[r2SCAN+U+rVV10] Fe3(HPO4)(H2PO4)(OH)6 (space group Cm): volume = 9.2 Å³/atom
[DFT (r2SCAN)] Ba3Er4O9 (space group R32): density = 7.69 g/cm³
[DFT (r2SCAN)] CuNi2O3 (space group Cmcm): volume = 9.3 Å³/atom
[DFT (PBE)] BeGeN2 (space group Pna21): formation energy = -0.59 eV/atom
[DFT (r2SCAN)] Bi2O3 (space group P-3m1): calculated least direct gap = 1.92 eV; vs experimental value: Bi2O3 (β, tetragonal, P-421c): band gap = 2.58 eV
[DFT (r2SCAN)] KCuHfTe3 (space group P21/m): net magnetic moment = 0.00 μB/atom
[DFT (r2SCAN)] Nb2NiC2 (space group I4/mmm): formation energy = -0.54 eV/atom
[DFT (r2SCAN)] Cu2Mg3Ni2O8 (space group P-1): net magnetic moment = 0.00 μB/atom
[DFT (PBE)] WMo2Re5 (space group Cmmm): net magnetic moment = 0.00 μB/atom
[HSE06+D3] As2Se2S (space group Cmc21): volume = 24.9 Å³/atom
[derived from the RPA on formation and cohesion (on PBEsol's orbitals)] NaCl-type ScSb: formation energy of a compound per Sb atom by the RPA = -2.11 eV
[r2SCAN+rVV10] IrPS (space group P213): net magnetic moment = 0.00 μB/atom
[DFT (r2SCAN)] Ni4AlSi (space group P-6m2): net magnetic moment = 0.00 μB/atom
[r2SCAN+rVV10] Ga3SbTe3 (space group Cm): net magnetic moment = 0.00 μB/atom
[DFT (PBEsol)] MnTe (space group P63/m) (remark: the magnetic order is undecided): largest atomic moment = 1.18 μB, magnetisation = 0.00 T, size of the spin polarisation at Fermi level = 0.0 %, lead of parallel spins over the best other order = -1 meV per magnetic atom; vs experimental value: MnTe (NiAs type, P63/mmc): ordered moment = 5 μB (for Mn)
[r2SCAN+rVV10] BaCS3 (space group Pnma): density = 3.33 g/cm³, energy above competing phases = 153 meV/atom, cohesive energy = 4.74 eV/atom
[r2SCAN+rVV10] LiTl2CoCl6 (space group Fm-3m): bulk modulus = 36 GPa
[DFT (r2SCAN)] Zr2Al (space group I4/mmm): formation energy = -0.29 eV/atom
[r2SCAN+U] FeRe3O12 (space group Fd-3): formation energy = -1.76 eV/atom
[DFT (r2SCAN)] Mg2NiIrO6 (space group R3): calculated least direct gap = 0.44 eV
[r2SCAN+rVV10] UOI4 (space group I4/m): formation energy = -1.31 eV/atom
[DFT (r2SCAN)] CsVWO6 (space group Imma): shear modulus = 101 GPa, Young's modulus = 245 GPa
[a test of r2SCAN+U's magnetic order (no splitting calculated)] CoSeO4·H2O (space group C2/c): mean altermagnetic splitting in HSE06 = 0.000 eV
[DFT (r2SCAN)] LiTlAlF6 (space group P-31c): net magnetic moment = 0.00 μB/atom